1. chromium orthophosphate (space group Imma): r²SCAN+U and HSE06 strongest infrared line 1171 cm-1, strongest infrared line's intensity 1132 km/mol, total infrared intensity 5326 km/mol, highest polar longitudinal frequency 1295 cm-1
2. Zn3In2O6 (space group R3m): r2SCAN strongest infrared line 310 cm-1, strongest infrared line's intensity 1849 km/mol, total infrared intensity 6159 km/mol, highest polar longitudinal frequency 742 cm-1
3. Fe4O5 (space group Cmcm): r²SCAN+U and HSE06 strongest infrared line 293 cm-1, strongest infrared line's intensity 2123 km/mol, total infrared intensity 8088 km/mol, highest polar longitudinal frequency 627 cm-1
4. wadeite (K₂ZrSi₃O₉): r2SCAN strongest infrared line 975 cm-1, strongest infrared line's intensity 3551 km/mol, total infrared intensity 12370 km/mol, highest polar longitudinal frequency 1128 cm-1
5. La₂SnSe₄ (space group C2/m): r²SCAN+rVV10 and r²SCAN strongest infrared line 139 cm-1, strongest infrared line's intensity 587 km/mol, total infrared intensity 2818 km/mol, highest polar longitudinal frequency 216 cm-1
6. iron(II) diphosphate (space group P2₁/c): r²SCAN+U and HSE06 strongest infrared line 1060 cm-1, strongest infrared line's intensity 1990 km/mol, total infrared intensity 8817 km/mol, highest polar longitudinal frequency 1217 cm-1
7. Mg2ZnCrN4 (space group I-42m): r2SCAN strongest infrared line 718 cm-1, strongest infrared line's intensity 5130 km/mol, total infrared intensity 9794 km/mol, highest polar longitudinal frequency 864 cm-1
8. Sr₂ZnSnS₅ (space group Cmc2₁): r2SCAN strongest infrared line 155 cm-1, strongest infrared line's intensity 791 km/mol, total infrared intensity 3415 km/mol, highest polar longitudinal frequency 356 cm-1